{"compound": "Sr2AgOsO6", "space_group": "P-1, No. 2", "method": "HSE06", "calculated minimum direct band gap [eV]": 0.18}
{"compound": "TbBr2Cl", "space_group": "C2/m, No. 12", "method": "HSE06", "remark": "4f levels left out", "calculated minimum direct band gap [eV]": 5.06}